Calculated properties

tetragonal ScTa2Ga4 (space group I4/mmm, no. 139), ε_biax = -0.75% in the (001) plane by LDA+SOC -> D(E) averaged from about 0.2 eV below to about 0.2 eV above E_F 0.379 states/eV per atom, elastic strain energy 1.712 meV atom⁻¹, average in-plane stress (tensile positive) -2.302 GPa
rhombohedral CaCrF6 (space group R-3m, no. 166) by DFT-r2SCAN -> D(E) averaged from about 0.2 eV below to about 0.2 eV above E_F 0.549 states/eV per atom, spin polarisation in the vicinity of the Fermi level 100 %, max. atomic spin moment m_s 2.038 μ_B